| crystal | space group | functional | formation energy [eV/atom] | observed |
|---|---|---|---|---|
| NiP2PdS2 | P21, #4 | r2SCAN meta-GGA | -0.4 | - |
| FeO3Ti | Pnc2, #30 | r2SCAN+U | -2.5 | FeO3Ti (ilmenite, R-3): formation enthalpy -2.502 eV/atom |